DFT results

## Al$_6$NiIrRu$_4$ in P4mm, neutral Ru vacancy (VRu) (site 3 of 4), periodic cell with 48 atoms
r2SCAN results
density of states within about 0.4 eV of the Fermi level: 0.487 states/eV per atom

## In$_8$Au$_5$Sb$_2$ in Cm, neutral In vacancy (VIn) (site 4 of 8), periodic cell with 45 atoms
r2SCAN+SOC results
remark: doubtful
density of states within about 0.4 eV of the Fermi level: 0.310 states/eV per atom